{"compound": "OH-terminated amorphous SiO2 (4.1 OH nm⁻²)", "system": "reaction [C4H9O3P]H* + MoCl5 → [C4H9O3P]MoCl4* + HCl at a full inhibitor layer of butylphosphonic acid (bound by BuPO3H2 + OH* → PC4H10O3* + H2O; 3.4 per nm²), A = 1.45 nm², P = 10 Pa", "method": "transition-state theory on optB88-vdW//r2SCAN+rVV10", "remark": "not checked against measurements; an unconfirmed saddle; one patch of a glass that a learned potential made; the slab has a lower form; with estimated vibrations", "Ea(from adsorbed state, 400 °C) in the Arrhenius rate law [eV]": 0.51, "log10 of the rate constant from the adsorbed state in s⁻¹ at 400 °C": 8.4, "log10 of the reaction probability at 400 °C": -2.8}
{"compound": "OH-terminated amorphous Al2O3 (7.2 OH nm⁻²)", "system": "reaction O-H* + Hf(OtBu)4 → O-Hf(OtBu)3* + tBuOH (Hf(OtBu)4 = tetrakis(tert-butoxo)hafnium), A = 2.22 nm², P = 10 Pa", "method": "transition-state theory on rev-vdW-DF2//r2SCAN+rVV10", "remark": "this method missed its lab check on sticking probabilities; an approximate top, which may be no true saddle; includes a surface proton's move; one patch of a glass that a learned potential made; other bonds change too; the slab has a lower form", "Ea(from adsorbed state, 250 °C) in the Arrhenius rate law [eV]": 0.23, "log10 of the rate constant from the adsorbed state in s⁻¹ at 250 °C": 10.0}
{"compound": "amorphous Si3N4 with 4.3 NH2 and 4.3 NH per nm²", "system": "reaction [C2H3O2]* + WCl5 → Cl* + [C2H3O2]WCl4 at a full inhibitor layer of acetic acid (bound by AcOH + NH2* → C2H3O2* + NH3; 4.3 per nm²), 1.16 nm² cell, gas at 10 Pa", "method": "transition-state theory on r2SCAN+rVV10", "remark": "not checked against measurements; its edge-sharing tetrahedra may be unusually reactive; one patch of a glass that a learned potential made; the slab has a lower form; with estimated vibrations", "Ea(from adsorbed state, 400 °C) in the Arrhenius rate law [eV]": 1.39, "log10 of the prefactor of the reaction from the adsorbed state in s⁻¹ at 400 °C": 13.2, "log10 of the rate constant from the adsorbed state in s⁻¹ at 400 °C": 2.8, "log10 of the reaction probability at 400 °C": -7.6}
{"compound": "Ru (0001), bare", "system": "reaction [C4H9O3P]H* + HfCp(NMe2)3 → [C4H9O3P]Hf(C5H5)(NMe2)2* + HNMe2 (HfCp(NMe2)3 = (cyclopentadienyl)tris(dimethylamido)hafnium) at a full inhibitor layer of butylphosphonic acid (bound by BuPO3H2 → PC4H10O3* + ½ H2; 5.7 per nm²), less one molecule per cell,, A = 1.57 nm², P = 10 Pa", "method": "transition-state theory on optB88-vdW//r2SCAN+rVV10", "remark": "not checked against measurements; an unconfirmed saddle; the reference layer relaxed to a lower form; with estimated vibrations", "Ea(from adsorbed state, 250 °C) in the Arrhenius rate law [eV]": 2.00, "log10 of the rate constant from the adsorbed state in s⁻¹ at 250 °C": -10.9, "log10 of the reaction probability at 250 °C": -22.9}
{"compound": "bare TiN(100)", "system": "reaction [C6H6N]* + Mo(NMe2)4 → NMe2* + [C6H6N]Mo(NMe2)3 (Mo(NMe2)4 = tetrakis(dimethylamido)molybdenum) at a full inhibitor layer of aniline (bound by aniline → C6H6N* + ½ H2; 4.5 per nm²), 1.78 nm² cell, gas at 10 Pa", "method": "transition-state theory on optB88-vdW//r2SCAN+rVV10", "remark": "not checked against measurements; from a constrained structure, not a true saddle; its electronic state is in doubt; with estimated vibrations", "Ea(from adsorbed state, 250 °C) in the Arrhenius rate law [eV]": 4.48, "log10 of the rate constant from the adsorbed state in s⁻¹ at 250 °C": -35.1}
{"compound": "amorphous HfO2 with 6.7 OH per nm²", "system": "reaction O-H* + HfCp2Me2 → O-Hf(C5H5)2Me* + CH4 (HfCp2Me2 = bis(cyclopentadienyl)dimethylhafnium) at a full inhibitor layer of (dimethylamino)trimethylsilane (bound by SiMe3(NMe2) + H* → SiC3H9* + C2H7N; 2.5 per nm²), 1.19 nm² cell, gas at 10 Pa", "method": "transition-state theory on r2SCAN+rVV10", "remark": "not checked against measurements; one patch of a glass that a learned potential made; with estimated vibrations", "Ea(from adsorbed state, 250 °C) in the Arrhenius rate law [eV]": 2.10, "log10 of the prefactor of the reaction from the adsorbed state in s⁻¹ at 250 °C": 11.3, "log10 of the rate constant from the adsorbed state in s⁻¹ at 250 °C": -8.9, "log kb (base 10, backward reaction, s⁻¹) at 250 °C": -10.1, "Arrhenius activation energy for product desorption into the gas phase at 250 °C [eV]": 0.05, "log10 of the frequency factor for desorption of the gaseous product in s⁻¹ at 250 °C": 12.9}
{"compound": "W (110), bare", "system": "reaction MoOF4 → MoF4* + O* at a full inhibitor layer of aniline (bound by aniline → C6H6N* + ½ H2; 2.0 per nm²), A = 1.48 nm², P = 10 Pa", "method": "transition-state theory on rev-vdW-DF2//r2SCAN+rVV10", "remark": "not checked against measurements; with estimated vibrations", "Ea(from adsorbed state, 400 °C) in the Arrhenius rate law [eV]": 0.20, "log10 of the rate constant from the adsorbed state in s⁻¹ at 400 °C": 11.8, "log kb (base 10, backward reaction, s⁻¹) at 400 °C": 7.5, "log10 of the reaction probability at 400 °C": 0.0}